| formula | space group | system | method | remark | result |
|---|---|---|---|---|---|
| Ti3CrCN3 | Cm | - | DFT (r2SCAN) | - | DOS within ~0.2 eV of EF 0.263 states/eV per atom; spin polarization near the Fermi level -47.19 %; largest on-site spin moment 1.965 μ_B |
| InB2P3 | Imm2, No. 44 | - | PBEsol+D3(BJ) | - | DOS within ~0.2 eV of EF 0.057 states/eV per atom |
| V2RhCoGe2 | Pmn21, No. 31 | (100) facet, d_slab = 3.7 Å | vdW-DF-cx | - | DOS within ~0.2 eV of EF 1.204 states/eV per atom |
| C54 TiSi2 | Fddd | (001) surface, 10.6 Å film | AM05 | - | DOS within ~0.2 eV of EF 0.554 states/eV per atom |
| LuBa2Cu3O6 | P4/mmm, No. 123 | (101) facet, d_slab = 10.9 Å | r2SCAN+D4 | - | DOS within ~0.2 eV of EF 0.320 states/eV per atom |
| W2MoSi6 | - | (001) film, about 10 Å thick ({100} on the underlying tetragonal axes), with Hf for the outermost W | DFT (LDA) | - | DOS within ~0.2 eV of EF 0.527 states/eV per atom; largest on-site spin moment 0.000 μ_B |
| ScPdSb | - | (110) thin film, ~9 Å thick, indexed on the ordered crystal's axes, outermost Sb replaced by Ga | DFT (PBEsol) | - | DOS within ~0.2 eV of EF 0.548 states/eV per atom |
| HfSeTe | P3m1, No. 156 | free-standing 2D crystal, 4 ML | DFT (LDA) | - | DOS within ~0.2 eV of EF 0.232 states/eV per atom |
| NbSSe | R3m, No. 160 | free-standing 2D crystal, 1L nanosheet | PBE+D2 | - | DOS within ~0.2 eV of EF 0.903 states/eV per atom |
| NiMoP2 | P63/mmc | (10-10) surface, 5.8 Å film | DFT (r2SCAN) | - | DOS within ~0.2 eV of EF 0.591 states/eV per atom |
| γ′-TiCo3 | - | (111) facet, d_slab = 6.1 Å | DFT (PBEsol) | doubtful | DOS within ~0.2 eV of EF 1.047 states/eV per atom; spin polarization near the Fermi level -64.08 % |
| rutile IrO2 | - | - | DFT (PBEsol) | - | DOS within ~0.2 eV of EF 0.480 states/eV per atom |